HSE06-D3(BJ)//r²SCAN+rVV10 gives the ligand transfer F* + Zn(acac)2 → acac* + ZnF(acac), which hands acac to the added Al atom (originally bonded to 5 F) on AlF3/α-AlF3(01-12) with one AlF3 unit added (in-plane supercell area: 1.92 nm2) (remark: r2SCAN+rVV10 missed its lab check on barriers; a higher saddle may lie on the way; a lower path may exist; the barrier may be largely the molecule's release from another site; the products lie above the transition state; the saddle covers only part of the step) a barrier height measured from the adsorbed state of 1.65 eV and an energy of the transition state relative to the isolated reactants of -0.49 eV.
r²SCAN+rVV10 predicts that an isolated slab with 6 metal-atom layers built from bulk P21/c HfO2 in the (001) orientation (2 In_Hf and 1 V_O in a bare 2×1 cell of 53 Å², dopants in the first subsurface cation layer) (remark: not checked against measurements) has an In incorporation energy per In (bixbyite In2O3 in, monoclinic HfO2 out) of 0.912 eV per In and a change in E_vac(dopant side) − E_vac(far side) due to doping of 0.37 eV.
r²SCAN+rVV10 gives a Cu atom (in C10H14CuO4; bonded to 2 O and C, and to 3 Cu of the surface) of the adsorbed product of the step Cu(acac)2 → Cu(acac)* + acac* on bare Cu(111) (coverage 1.14 per nm²) (remark: the product may have lower forms) a smallest bond length d(Cu–O) of 2.06 Å, a largest bond length d(Cu–O) of 2.08 Å, a Cu-C bond distance of 2.15 Å, a shortest bond length Cu-Cu (to the surface) of 2.38 Å, a longest bond length Cu-Cu (to the surface) of 2.54 Å and a z − z(top heavy atom of the adsorbate-free surface) of 1.9 Å.
BEEF-vdW on rescaled rev-vdW-DF2 geometries predicts that a layer of atomic F on the W(110) surface (F coverage of 10.5 atoms/nm²) (remark: the same calculation in rev-vdW-DF2 missed its lab check on pure metals) has a per-F average adsorption energy relative to gaseous HF minus one-half gaseous H2, negative if exothermic of -1.18 eV.